Fluorine on the oxygen site (FO) in sapphire (Al₂O₃) (charge 0, spin 1/2, about C2 symmetry, nucleus: Al with 5 O at 1.82 to 2.02 Å, with the most spin, mean of 2 alike) was studied in HSE (remark: this charge is never the stable one; the isotropic part lacks core polarization), where its isotropic ²⁷Al HFCC equals 591 MHz and its axial hyperfine coupling constant b of ²⁷Al with A∥ = a + 2b equals 22.8 MHz.